Simulation summary

amorphous SiO2 film surface with an areal OH density of 4.1/nm², reaction O-H* + MoO2Cl2 → O-MoO2Cl* + HCl at a full inhibitor layer of (dimethylamino)dimethyl(3,3,3-trifluoropropyl)silane (bound by SiMe2(C2H4CF3)(NMe2) + H* → SiC5H10F3* + C2H7N; 2.1 per nm²), 1.45 nm² supercell by rev-vdW-DF2//r²SCAN+rVV10 (remark: not checked against measurements; an unconfirmed saddle; one patch of a glass that a learned potential made; the slab has a lower form) -> transition-state energy (relative to the separated reactants) 0.50 eV, activation barrier (from the adsorbed state) 0.94 eV
clean tungsten (110) surface, reaction Ta(NtBu)(NMe2)3 → Ta(NtBu)(NMe2)2* + NMe2* (Ta(NtBu)(NMe2)3 = (tert-butylimido)tris(dimethylamido)tantalum) at a full inhibitor layer of butanethiol (bound by BuSH → C4H9S* + ½ H2; 6.1 per nm²), 1.48 nm² supercell by optB88-vdW//r²SCAN+rVV10 (remark: not checked against measurements; from a constrained structure, not a true saddle) -> transition-state energy (relative to the separated reactants) 8.13 eV, activation barrier (from the adsorbed state) 8.94 eV, shift of the transition-state energy by the inhibitor (inhibited less uninhibited surface, each at its best site) 11.85 eV
amorphous HfO2 with 6.7 OH per nm², reaction O-H* + MoCl5 → O-MoCl4* + HCl at a full inhibitor layer of acetylacetone (enol) (bound by Hacac + OH* → C5H7O2* + H2O; 3.3 per nm²), 1.19 nm² cell by r²SCAN+rVV10 (remark: not checked against measurements; from a constrained structure, not a true saddle; one patch of a glass that a learned potential made) -> transition-state energy (relative to the separated reactants) 0.01 eV, shift of the transition-state energy by the inhibitor (inhibited less uninhibited surface, each at its best site) 1.95 eV
clean ruthenium (0001) surface, reaction AlEt3 → AlEt2* + Et* (AlEt3 = triethylaluminium) at a full inhibitor layer of butanethiol (bound by BuSH → C4H9S* + ½ H2; 5.7 per nm²), less one molecule per cell,, 1.57 nm² supercell by optB88-vdW//r²SCAN+rVV10 (remark: not checked against measurements; the top may be a constrained point on the way into the layer) -> transition-state energy (relative to the separated reactants) 0.17 eV
TiN(111), with a full layer of O in the places of the next N, and H on one O in three, carrying the product of O-H* + CoCp(CO)2 → O-Co(CO)2* + CpH, reaction Co(CO)2* + H2 → Co(CO)(H2)* + CO, 0.93 nm² supercell by RPBE//r²SCAN+rVV10 (remark: not checked against measurements; the precursor's own reaction is doubtful) -> transition-state energy (relative to the separated reactants) 1.22 eV, reaction energy (from the separated reactants to the adsorbed products) 1.13 eV, reaction energy (from the separated reactants to the separated products) 1.10 eV, desorption energy of the gaseous product -0.03 eV
clean copper (111) surface, reaction HfCl4 → HfCl3* + Cl* at a full inhibitor layer of benzoic acid (bound by PhCOOH → C7H5O2* + ½ H2; 5.4 per nm²), less one molecule per cell,, 1.48 nm² supercell by r²SCAN+rVV10 (remark: not checked against measurements; the inhibitors move aside, over an unknown barrier; the top may be a constrained point on the way into the layer) -> transition-state energy (relative to the separated reactants) 0.64 eV, shift of the transition-state energy by the inhibitor (inhibited less uninhibited surface, each at its best site) 1.75 eV